Calculated properties

1. Nb₂IrSi₂ (P4/mbm): PET-OMat-S (machine-learned potential) Hill-averaged shear modulus GH 107.9 GPa, VRH-averaged elastic modulus E 273.9 GPa, c11 369.6 GPa, c12 155.0 GPa, c13 129.3 GPa, c33 253.8 GPa
2. Hf4SiGe3 (Pm-3m): PET-OMAD-S (machine-learned potential) Hill-averaged shear modulus GH 56.98 GPa, VRH-averaged elastic modulus E 148.1 GPa, highest zone-center phonon frequency of the computed cell 331.7 1/cm, alloy formation enthalpy from the Fm3̄m parent compounds HfSi and HfGe 2.985 meV atom⁻¹, Poisson's ratio νH in the Hill approximation 0.299, vL (polycrystal) 4.367 km s⁻¹
3. Mg₆SSe₅ (C2/m): MACE-MPA-0 (machine-learned potential) Hill-averaged shear modulus GH 42.73 GPa, VRH-averaged elastic modulus E 104.5 GPa, Poisson's ratio νH in the Hill approximation 0.222, vL (polycrystal) 5.535 km s⁻¹, transverse elastic wave velocity in the polycrystal 3.308 km s⁻¹, θD from elastic constants 399.6 K
4. TiCoNi₂Si₂ (P2₁/m): PET-OMat-S (machine-learned potential) Hill-averaged shear modulus GH 67.41 GPa, VRH-averaged elastic modulus E 180.5 GPa, Poisson's ratio νH in the Hill approximation 0.339, vL (polycrystal) 6.548 km s⁻¹, transverse elastic wave velocity in the polycrystal 3.234 km s⁻¹, θD from elastic constants 471.6 K
5. Mg₂Sc₃Hf (P4/mmm): PET-MAD-S 1.6 (machine-learned potential) Hill-averaged shear modulus GH 24.86 GPa, VRH-averaged elastic modulus E 64.53 GPa, c11 97.18 GPa, c12 13.19 GPa, c13 47.19 GPa, c33 70.14 GPa
6. LaPd₂Ga (P6₃/mmc): PET-MAD-S 1.6 (machine-learned potential) Hill-averaged shear modulus GH 29.18 GPa, VRH-averaged elastic modulus E 79.27 GPa, c11 152.7 GPa, c12 85.98 GPa, c13 65.18 GPa, c33 115.5 GPa
7. Ta₃Nb₃Ga₂N₂ (Cm): PET-OMat-S (machine-learned potential) Hill-averaged shear modulus GH 77.57 GPa, VRH-averaged elastic modulus E 205.5 GPa, highest zone-center phonon frequency of the computed cell 611.2 1/cm, alloy formation enthalpy from the Cmcm parent compounds Ta₃GaN and Nb₃GaN -7.177 meV atom⁻¹, Poisson's ratio νH in the Hill approximation 0.325, vL (polycrystal) 5.179 km s⁻¹
8. CaMg₈Rh₄ (I4/mmm): PBEsol Hill-averaged shear modulus GH 34.68 GPa, VRH-averaged elastic modulus E 90.57 GPa, c11 150.0 GPa, c12 36.55 GPa, c13 42.57 GPa, c33 156.7 GPa
9. Ba₃ZnHgP₄ (Cm): PBEsol Hill-averaged shear modulus GH 29.78 GPa, VRH-averaged elastic modulus E 74.89 GPa, highest zone-center phonon frequency of the computed cell 414.7 1/cm, alloy formation enthalpy from the C2/m parent compounds Ba₃Zn₂P₄ and Ba₃Hg₂P₄ 9.820 meV atom⁻¹, Poisson's ratio νH in the Hill approximation 0.257, vL (polycrystal) 3.991 km s⁻¹
10. Zr2V2Cu3AgGa8 (Fmm2): MACE-MPA-0 (machine-learned potential) Hill-averaged shear modulus GH 43.13 GPa, VRH-averaged elastic modulus E 113.2 GPa, highest zone-center phonon frequency of the computed cell 222.3 1/cm, alloy formation enthalpy from the P4mm parent compounds ZrVCu₂Ga₄ and ZrVAg₂Ga₄ 11.54 meV atom⁻¹, Poisson's ratio νH in the Hill approximation 0.312, vL (polycrystal) 4.644 km s⁻¹
11. Mn₅FeCo₆ (Cmmm): MEAM (force field) Hill-averaged shear modulus GH 41.08 GPa, VRH-averaged elastic modulus E 114.7 GPa, Poisson's ratio νH in the Hill approximation 0.396, vL (polycrystal) 5.352 km s⁻¹, transverse elastic wave velocity in the polycrystal 2.225 km s⁻¹, θD from elastic constants 332.9 K
12. Cd₂Zn₃STe₄ (R3m): PET-OMAD-S (machine-learned potential) Hill-averaged shear modulus GH 16.16 GPa, VRH-averaged elastic modulus E 43.42 GPa, c11 68.28 GPa, c12 32.28 GPa, c13 31.80 GPa, c33 90.91 GPa
13. RuAlGa (Fdd2): PET-OMat-S+D3(BJ) (machine-learned potential) Hill-averaged shear modulus GH 91.57 GPa, VRH-averaged elastic modulus E 234.0 GPa, highest zone-center phonon frequency of the computed cell 387.3 1/cm, alloy formation enthalpy from the Fddd parent compounds RuAl₂ and RuGa₂ -13.34 meV atom⁻¹, Poisson's ratio νH in the Hill approximation 0.278, vL (polycrystal) 6.110 km s⁻¹
14. Mg₃Zn₃S₄Se₂ (Cm): PBEsol Hill-averaged shear modulus GH 22.18 GPa, VRH-averaged elastic modulus E 59.47 GPa, Poisson's ratio νH in the Hill approximation 0.341
15. In₂Al₂PSb₂As (Cmm2): HSE06 Hill-averaged shear modulus GH 32.68 GPa, VRH-averaged elastic modulus E 82.98 GPa, alloy formation enthalpy from the Cmm2 parent compounds In₂Al₂PAs₃ and In₂Al₂PSb₃ 18.39 meV atom⁻¹, Poisson's ratio νH in the Hill approximation 0.270, theoretical Vickers hardness (Hv, empirical model) 4.934 GPa, vL (polycrystal) 4.688 km s⁻¹
16. La₄CoPd₃Ge₄N₄ (I4̄2m): PET-OMat-S (machine-learned potential) Hill-averaged shear modulus GH 51.46 GPa, VRH-averaged elastic modulus E 134.8 GPa, highest zone-center phonon frequency of the computed cell 591.6 1/cm, alloy formation enthalpy from the P4/nmm parent compounds LaPdGeN and LaCoGeN 2.748 meV atom⁻¹, Poisson's ratio νH in the Hill approximation 0.310, vL (polycrystal) 4.937 km s⁻¹
17. HfSn2S2Se4 (C2/m): PET-OMat-S+D3(BJ) (machine-learned potential) Hill-averaged shear modulus GH 19.69 GPa, VRH-averaged elastic modulus E 49.84 GPa, Poisson's ratio νH in the Hill approximation 0.266
18. BiSbSSe₂ (Cm): PET-OMat-S+D3(BJ) (machine-learned potential) Hill-averaged shear modulus GH 18.13 GPa, VRH-averaged elastic modulus E 46.39 GPa, highest zone-center phonon frequency of the computed cell 248.6 1/cm, Poisson's ratio νH in the Hill approximation 0.280
19. Au₆CuAgSn₆ (R3): PET-OMat-S (machine-learned potential) Hill-averaged shear modulus GH 8.47 GPa, VRH-averaged elastic modulus E 24.21 GPa, highest zone-center phonon frequency of the computed cell 142.4 1/cm, alloy formation enthalpy from the R3̄ parent compounds Au₃AgSn₃ and Au₃CuSn₃ -0.204 meV atom⁻¹, Poisson's ratio νH in the Hill approximation 0.428, vL (polycrystal) 2.557 km s⁻¹
20. SrCaLa₂Ag₂Te₆ (Pm): PET-OMat-S+D3(BJ) (machine-learned potential) Hill-averaged shear modulus GH 20.52 GPa, VRH-averaged elastic modulus E 52.32 GPa, highest zone-center phonon frequency of the computed cell 186.0 1/cm, alloy formation enthalpy from the P21/m parent compounds CaLaAgTe₃ and SrLaAgTe₃ 2.786 meV atom⁻¹, Poisson's ratio νH in the Hill approximation 0.275, vL (polycrystal) 3.276 km s⁻¹
21. SrRu2O6 (P63/mcm): PBEsol Hill-averaged shear modulus GH 34.68 GPa, VRH-averaged elastic modulus E 93.36 GPa, c11 206.0 GPa, c12 135.1 GPa, c13 58.66 GPa, c33 100.3 GPa
22. Ag₃CuAl₂ (P4mm): PET-OMAD-S (machine-learned potential) Hill-averaged shear modulus GH 29.61 GPa, VRH-averaged elastic modulus E 81.48 GPa, c11 145.1 GPa, c12 90.16 GPa, c13 101.3 GPa, c33 115.5 GPa
23. SrNb₂O₆ (P3̄1m): PBEsol Hill-averaged shear modulus GH 42.50 GPa, VRH-averaged elastic modulus E 111.8 GPa, c11 233.5 GPa, c12 128.0 GPa, c13 54.64 GPa, c33 96.77 GPa
24. Ni₅Pt₃Pd₆Al₂ (C2): EAM (force field) Hill-averaged shear modulus GH 54.17 GPa, VRH-averaged elastic modulus E 148.0 GPa, highest zone-center phonon frequency of the computed cell 312.0 1/cm, alloy formation enthalpy from the I4/mmm parent compounds Pt₄Pd₃Al and Ni₄Pd₃Al -21.37 meV atom⁻¹, Poisson's ratio νH in the Hill approximation 0.366, vL (polycrystal) 4.645 km s⁻¹
25. FePt₃Ga (C2/c): SevenNet-0 (machine-learned potential) Hill-averaged shear modulus GH 38.87 GPa, VRH-averaged elastic modulus E 109.4 GPa, Poisson's ratio νH in the Hill approximation 0.407, vL (polycrystal) 3.942 km s⁻¹, transverse elastic wave velocity in the polycrystal 1.560 km s⁻¹, θD from elastic constants 214.4 K
26. Ag2SnTe3 (Fdd2): PBEsol Hill-averaged shear modulus GH 12.56 GPa, VRH-averaged elastic modulus E 34.44 GPa, Poisson's ratio νH in the Hill approximation 0.371, vL (polycrystal) 3.157 km s⁻¹, transverse elastic wave velocity in the polycrystal 1.431 km s⁻¹, θD from elastic constants 150.7 K
27. Zn3CdSSeTe2 (Amm2): Stillinger-Weber (force field) Hill-averaged shear modulus GH 29.90 GPa, VRH-averaged elastic modulus E 78.13 GPa, highest zone-center phonon frequency of the computed cell 409.6 1/cm, alloy formation enthalpy from the Amm2 parent compounds Cd₄SSeTe₂ and Zn₄SSeTe₂ 9.152 meV atom⁻¹, Poisson's ratio νH in the Hill approximation 0.307, vL (polycrystal) 4.469 km s⁻¹
28. Mg2CdZnS3Te (Pm): PET-MAD-S 1.6 (machine-learned potential) Hill-averaged shear modulus GH 18.93 GPa, VRH-averaged elastic modulus E 50.91 GPa, highest zone-center phonon frequency of the computed cell 336.9 1/cm, alloy formation enthalpy from the Pm parent compounds Cd₃ZnS₃Te and Mg₃ZnS₃Te 10.26 meV atom⁻¹, Poisson's ratio νH in the Hill approximation 0.345, vL (polycrystal) 4.609 km s⁻¹
29. BeCdSe2 (Pmc21): SevenNet-l3i5 (machine-learned potential) Hill-averaged shear modulus GH 21.85 GPa, VRH-averaged elastic modulus E 57.89 GPa, Poisson's ratio νH in the Hill approximation 0.325, vL (polycrystal) 4.086 km s⁻¹, transverse elastic wave velocity in the polycrystal 2.083 km s⁻¹, θD from elastic constants 244.2 K
30. Pd4Fe7PtCo4Ni4 (I4mm): EAM (force field) Hill-averaged shear modulus GH 51.24 GPa, VRH-averaged elastic modulus E 139.9 GPa, highest zone-center phonon frequency of the computed cell 318.2 1/cm, alloy formation enthalpy from the P4mm parent compounds PdFe₂CoNi and PdPt₂CoNi -7.047 meV atom⁻¹, Poisson's ratio νH in the Hill approximation 0.365, vL (polycrystal) 4.876 km s⁻¹
31. CdZnSe₂ (Pmn2₁): PET-MAD-S 1.6 (machine-learned potential) Hill-averaged shear modulus GH 21.06 GPa, VRH-averaged elastic modulus E 55.85 GPa, Poisson's ratio νH in the Hill approximation 0.326, vL (polycrystal) 3.868 km s⁻¹, transverse elastic wave velocity in the polycrystal 1.966 km s⁻¹, θD from elastic constants 222.7 K
32. TiSnS₄ (Imma): PET-MAD-S 1.6 (machine-learned potential) Hill-averaged shear modulus GH 29.25 GPa, VRH-averaged elastic modulus E 72.50 GPa, Poisson's ratio νH in the Hill approximation 0.239, vL (polycrystal) 4.781 km s⁻¹, transverse elastic wave velocity in the polycrystal 2.799 km s⁻¹, θD from elastic constants 330.5 K